Computed values

- CdZn2SeTe2(100) surface (space group I-4m2), 6.4 Å slab: r²SCAN γ_surf 0.3 J m⁻²
- In2SeS (space group Pmn21), (110) surface, 3.8 Å film: r²SCAN+D4 γ_surf 0.3 J m⁻²
- Sr2Pd3AgBi4 (space group P-4m2), neutral oxygen in an interstitial position (O_{i}), calculated in a cell of 30 atoms: r²SCAN maximum host-atom displacement 0.448 angstrom
- Mg2Rh2Si (space group P4/mbm), (100) surface, 12.1 Å film: r²SCAN computed Eg 0.0 eV